Simulation summary

According to WC, Ta substituting for Zr (next to 6 Cu and 6 P) in Zr3Fe2Cu2P4 (P-3m1) (1 in 9) (remark: doubtful: it includes the strain energy of another functional's geometry) has an energy of substitution of 2.13 eV.
At the mBEEF level, substitutional aluminum on the mercury site (site 4 of 4) in orthorhombic Hg3Se2Te (#25) (1 in 12) (remark: doubtful) shows an energy of substitution of -1.16 eV.
At the hybrid DFT (HSE06) level, Au substituting for Ir in CaIrP (P213) (1 in 8) shows an energy of substitution of 1.04 eV.
According to DFT (PBEsol), substitutional tin on the indium site (12-fold site) in tetragonal YbCoIn5 (#123) (1 in 20) has an energy of substitution of -0.24 eV.
At the DFT-LDA level, substitutional bismuth on the cadmium site in orthorhombic Ba2CdSe3 (#62) (1 in 8) (remark: doubtful: it includes the strain energy of another functional's geometry) shows an energy of substitution of 2.26 eV.
According to PET-MAD-S 1.6 (machine-learned potential), substitutional niobium on the titanium site (site 1 of 3) in orthorhombic Ti3TaAl8 (#38) (1 in 9) has an energy of substitution of 0.26 eV.
According to hybrid DFT (HSE06), Bi substituting for Sn in Cu2CoSnSe4 (I-42m) (1 in 4) (remark: doubtful: it includes the strain energy of another functional's geometry) has an energy of substitution of 1.27 eV.
At the PET-OMat-S (machine-learned potential) level, substitutional magnesium on the silver site in orthorhombic Y5Rh2Ag (#69) (1 in 4) shows an energy of substitution of 0.81 eV.